At the DFT (PBEsol) level, a substitutional Si dopant next to a substitutional Si dopant in Ge (germanium) (defect charge 0, point group D_3d, measured lattice constants) shows a Si-Si bond distance at the defect in a 64-site cell with one k-point of 2.372 Å.
According to r2SCAN+rVV10, a surface Si atom (bonded to 3 Si, and to F of the adsorbate; 2.0 Å below the adsorbate-free surface's top heavy atom) beside reacted XeF2 (split into Xe (with no bond to the surface), CH3F (with CH3 from the slab, with no bond to the surface) and F (on Si)) on Si(111) with CH3 chemisorbed on all top-layer Si atoms, one per atom (surface coverage 0.87 nm⁻²) (remark: other products may be lower) has a bond distance R(Si–Si) of 2.35 Å and a r(Si_surf–F_ads) of 1.64 Å.